1. VS (P6_3/mmc): r²SCAN+rVV10 spin polarisation of a current along its best direction 0.0 %, largest altermagnetic splitting 0.00 eV, mean altermagnetic splitting 0.000 eV, lead of the best altermagnetic order over the best other -176.7 meV per magnetic atom
2. tolbachite (CuCl2) (C2/m): r²SCAN spin polarisation of a current along its best direction 0.0 %, largest altermagnetic splitting 0.00 eV, mean altermagnetic splitting 0.000 eV
3. FeZrCl6 (P-31c): r²SCAN+U+rVV10 spin polarisation of a current along its best direction 0.0 %, largest altermagnetic splitting 0.00 eV, mean altermagnetic splitting 0.000 eV
4. LiFeF5 (C2/c): r²SCAN+U spin polarisation of a current along its best direction 0.0 %, largest altermagnetic splitting 0.00 eV, mean altermagnetic splitting 0.000 eV, lead of the best altermagnetic order over the best other -0.3 meV per magnetic atom
5. MnH2 (P4_2/mnm): r²SCAN spin polarisation of a current along its best direction 0.0 %, largest altermagnetic splitting 0.00 eV, mean altermagnetic splitting 0.000 eV, lead of the best altermagnetic order over the best other -49.0 meV per magnetic atom
6. TaMn4As4F (I-4): r²SCAN+rVV10 spin polarisation of a current along its best direction 0.0 %, largest altermagnetic splitting 0.00 eV, mean altermagnetic splitting 0.000 eV, lead of the best altermagnetic order over the best other -8.8 meV per magnetic atom
7. BaFe2OSe2 (P4/mmm): r²SCAN spin polarisation of a current along its best direction 0.0 %, largest altermagnetic splitting 0.00 eV, mean altermagnetic splitting 0.000 eV, lead of the best altermagnetic order over the best other -21.2 meV per magnetic atom
8. FeHfF6 (Immm): r²SCAN+U spin polarisation of a current along its best direction 0.0 %, largest altermagnetic splitting 0.00 eV, mean altermagnetic splitting 0.000 eV
9. BaRu2O6 (F222): r²SCAN+rVV10 spin polarisation of a current along its best direction 0.0 %, largest altermagnetic splitting 0.00 eV, mean altermagnetic splitting 0.000 eV, lead of the best altermagnetic order over the best other -121.3 meV per magnetic atom
10. paramelaconite (Cu4O3): r²SCAN spin polarisation of a current along its best direction 0.0 %, largest altermagnetic splitting 0.00 eV, mean altermagnetic splitting 0.000 eV, lead of the best altermagnetic order over the best other -8.8 meV per magnetic atom
11. NaTiCl3 (Pnma): r²SCAN+U+rVV10 spin polarisation of a current along its best direction 0.0 %, largest altermagnetic splitting 0.00 eV, mean altermagnetic splitting 0.000 eV, lead of the best altermagnetic order over the best other -4.5 meV per magnetic atom
12. ZrFeP (Pnma): r²SCAN spin polarisation of a current along its best direction 5 %, largest altermagnetic splitting 0.36 eV, mean altermagnetic splitting 0.076 eV, lead of the best altermagnetic order over the best other 73.3 meV per magnetic atom
13. KRuF4 (P2_1/c): r²SCAN spin polarisation of a current along its best direction 0.0 %, largest altermagnetic splitting 0.00 eV, mean altermagnetic splitting 0.000 eV, lead of the best altermagnetic order over the best other -8.4 meV per magnetic atom
14. Ni5O8 (C2/c): r²SCAN+U spin polarisation of a current along its best direction 0.0 %, largest altermagnetic splitting 0.00 eV, mean altermagnetic splitting 0.000 eV, lead of the best altermagnetic order over the best other -12.3 meV per magnetic atom
15. LiMnVO4 (Cmcm): r²SCAN+U spin polarisation of a current along its best direction 0.0 %, largest altermagnetic splitting 0.00 eV, mean altermagnetic splitting 0.000 eV, lead of the best altermagnetic order over the best other -2.7 meV per magnetic atom
16. Mn2TiO6 (P4_2/mnm): r²SCAN spin polarisation of a current along its best direction 0.0 %, largest altermagnetic splitting 0.00 eV, mean altermagnetic splitting 0.000 eV, lead of the best altermagnetic order over the best other -8.9 meV per magnetic atom
17. MnCrCl4 (P2_12_12): r²SCAN+U spin polarisation of a current along its best direction 0.0 %, largest altermagnetic splitting 0.00 eV, mean altermagnetic splitting 0.000 eV, lead of the best altermagnetic order over the best other -6.8 meV per magnetic atom
18. MnF3 (C2/c): r²SCAN+U spin polarisation of a current along its best direction 0.0 %, largest altermagnetic splitting 0.00 eV, mean altermagnetic splitting 0.000 eV, lead of the best altermagnetic order over the best other -57.3 meV per magnetic atom
19. FeGa3 (P4_2/mnm): r²SCAN spin polarisation of a current along its best direction 0.0 %, largest altermagnetic splitting 0.00 eV, mean altermagnetic splitting 0.000 eV
20. FeCrReO6 (P-42_1m): r²SCAN+rVV10 spin polarisation of a current along its best direction 0.0 %, largest altermagnetic splitting 0.00 eV, mean altermagnetic splitting 0.000 eV, lead of the best altermagnetic order over the best other -21.1 meV per magnetic atom
21. eriochalcite (CuCl2·2H2O): r²SCAN+rVV10 spin polarisation of a current along its best direction 0.0 %, largest altermagnetic splitting 0.00 eV, mean altermagnetic splitting 0.000 eV, lead of the best altermagnetic order over the best other -2.9 meV per magnetic atom
22. NiCrO(PO4) (C2/c): r²SCAN+U spin polarisation of a current along its best direction 0.0 %, largest altermagnetic splitting 0.00 eV, mean altermagnetic splitting 0.000 eV, lead of the best altermagnetic order over the best other -2.8 meV per magnetic atom
23. MnFeSiN3 (P21): r²SCAN spin polarisation of a current along its best direction 0.0 %, largest altermagnetic splitting 0.00 eV, mean altermagnetic splitting 0.000 eV, lead of the best altermagnetic order over the best other -27.6 meV per magnetic atom
24. TcO(SO4) (C2/c): r²SCAN spin polarisation of a current along its best direction 0.0 %, largest altermagnetic splitting 0.00 eV, mean altermagnetic splitting 0.000 eV, lead of the best altermagnetic order over the best other -11.1 meV per magnetic atom
25. Cs2MnSe2 (Ibam): r²SCAN+rVV10 spin polarisation of a current along its best direction 0.0 %, largest altermagnetic splitting 0.00 eV, mean altermagnetic splitting 0.000 eV
26. CeMn2Ni3 (Cmmm): r²SCAN spin polarisation of a current along its best direction 0.0 %, largest altermagnetic splitting 0.00 eV, mean altermagnetic splitting 0.000 eV
27. HgFe2S4 (P-42m): r²SCAN spin polarisation of a current along its best direction 0.0 %, largest altermagnetic splitting 0.00 eV, mean altermagnetic splitting 0.000 eV, lead of the best altermagnetic order over the best other -11.4 meV per magnetic atom
28. Fe2TiO4 (C2/m): r²SCAN+U spin polarisation of a current along its best direction 0.0 %, largest altermagnetic splitting 0.00 eV, mean altermagnetic splitting 0.000 eV, lead of the best altermagnetic order over the best other -8.8 meV per magnetic atom
29. CaGd2CBr3 (I4_122): r²SCAN+rVV10 spin polarisation of a current along its best direction 0.0 %, largest altermagnetic splitting 0.00 eV, mean altermagnetic splitting 0.000 eV, lead of the best altermagnetic order over the best other -39.1 meV per magnetic atom
30. FeO (C2/c): r²SCAN+U spin polarisation of a current along its best direction 0.0 %, largest altermagnetic splitting 0.00 eV, mean altermagnetic splitting 0.000 eV
31. FeMo2O6 (P4_2/mnm): r²SCAN+U spin polarisation of a current along its best direction 0.0 %, largest altermagnetic splitting 0.00 eV, mean altermagnetic splitting 0.000 eV, lead of the best altermagnetic order over the best other -38.4 meV per magnetic atom
32. SrGeRuO5 (C2/c): r²SCAN spin polarisation of a current along its best direction 0.0 %, largest altermagnetic splitting 0.00 eV, mean altermagnetic splitting 0.000 eV, lead of the best altermagnetic order over the best other -2.6 meV per magnetic atom